Computed values

[r²SCAN] Ir (Fm-3m), Mn-H pair (Mn on Ir's site and interstitial H), 108-site supercell, 1.76 Å apart, sharing 3 host neighbours, H beside 3 Ir: shortest H-Ir distance = 1.76 Å